Calculations on the etch step PF3(g) → F (on 1 Ga) + PF2 (on 1 Ga and 1 N), with the surface's Ga-N formed, and Ga-N parted (PF3 breaking its P-F bond) on clean GaN(10-10) surface (0.99 nm² cell) with r2SCAN+rVV10 (remark: the saddle covers only a later part of the step) yield a fluorine–phosphorus separation in the transition state for the bond that breaks of 1.75 angstrom.